Simulation summary

formula; space group; case; method; surface energy [J/m2]
SrOsO3; Pnma; (010) surface; DFT-r2SCAN; 1.35
Y2Pt; Pnma; (112) surface; DFT-r2SCAN; 1.17